Calculated properties

compound & case & functional & remark & result \\
\hline
interface between amorphous TiO2 and GaP & - & dielectric-dependent PBE0 & a learned potential made the glass; this method failed its lab check & calculated insulator gap 4.660 eV \\
P63/mmc Ti3Al(10-10) on R-3m Bi2Se3(0001) & - & r²SCAN+rVV10 & - & shortest distance across 2.43 Å; interface dipole -1.96 eV \\
D022 NbGa3(112)/triclinic HfZrO4(001) [baddeleyite (001)] interface & - & r²SCAN+rVV10 & - & shortest distance across 2.10 Å; interface dipole -0.04 eV \\
cubic MgTe2(100)/cubic In2O3(100) interface & - & r²SCAN+rVV10 & - & shortest distance across 1.88 Å \\
PdS2 on ZrS2 & - & r²SCAN+rVV10 & - & binding energy 14.55 meV/Å²; spacing 3.219 Å; interface dipole -0.129 eV \\
cubic YZn(110) contact on tetragonal CdZnTe2(112) [zincblende (110)] & - & r²SCAN+rVV10 with HSE06 band edges & this method failed a lab check: a barrier's change between two metals on one substrate & electron barrier 0.43 eV; hole barrier 1.10 eV \\
Ni(111) in contact with Ta3N5(110) & - & r²SCAN+rVV10 & this method failed its lab check & work of separation 2.18 J/m²; work of adhesion (at most twice the metal's surface energy) 2.18 J/m²; contact angle 97 degrees \\
interstitial H at the SiO2/Si(111) interface, graded model & 1.95×10¹⁴ per cm² & r²SCAN & another sort of site lies lower; includes band bending; an idealized interface; this method failed its lab check & potential step from the dopant (rise of SiO2's bands against Si's) -0.56 eV \\
GdSi/GaAs(100) Schottky contact & - & r²SCAN & - & interface energy -0.90 J/m² \\
Zr(0001) in contact with SrO(001) & - & r²SCAN+rVV10 with HSE06 band edges & - & electron barrier 0.75 eV \\
1L-PtTeSe/1L-GaSe & - & r²SCAN+rVV10 & - & binding energy 13.23 meV/Å²; spacing 3.488 Å; interface dipole 0.134 eV \\
hexagonal Pr(0001)/trigonal La2O3(0001) interface & - & r²SCAN+rVV10 & - & shortest distance across 2.37 Å; interface dipole 1.31 eV \\